DFT results

crystal & symmetry & system & functional & remark & quadrupole coupling eQVzz/h of ⁶⁷Zn [MHz] & net spin on the atom (in its Voronoi cell) [electrons] \\
\hline
O1 Zn1 & - & copper-for-zinc substitution, charge 0, spin 1/2, about Cs symmetry, nucleus: Zn with 4 O at 1.96 to 1.99 Å, 3.17 Å from the atom with the most spin & DD-PBE0 on HSE06 geometries & its structure isn't quite that of the measured centre & -3.88 & 0.002 \\
InGaZnO4 & P2/m & N on O's site next to a vacancy of In, Ga and Zn ordered in rows, charge 0, spin 1, on the In site with 6 O at a mean 2.19 Å and the O site with 1 Ga and 3 In at a mean 2.15 Å, about C1 symmetry, nucleus: Zn with 4 O at 1.94 to 2.19 Å and 1 N at 2.13 Å, 2.13 Å from the atom with the most spin & r2SCAN on HSE06 geometries & - & 12.2 & 0.059 \\